Ga1 N8 Sc6 Y1 (space group Pmm2, orthorhombic), neutral Sc vacancy (VSc) (site 5 of 6), 32-atom cell, μi = μi(pure element) by HSE06 hybrid DFT (remark: doubtful: it includes the strain energy of another functional's geometry) => energy of formation 10.87 eV
Al2 Fe3 Si1 (space group P6_3/mmc, hexagonal), neutral Al vacancy (VAl), 36-atom cell, μi = μi(pure element) by HSE06 hybrid DFT (remark: doubtful: it includes the strain energy of another functional's geometry) => energy of formation 2.96 eV
Ge1 Na1 P1 (space group P6_3mc, hexagonal), neutral H in an interstitial position (H_i), 24-atom cell, μi = μi(pure element) by r2SCAN meta-GGA => energy of formation 0.95 eV
Al12 Ni1 Ru1 (space group Amm2, orthorhombic), neutral Al vacancy (VAl) (next to 9 Al and 2 Ni), 28-atom cell, μi = μi(pure element) by PET-OMAD-S (machine-learned potential) => energy of formation 0.42 eV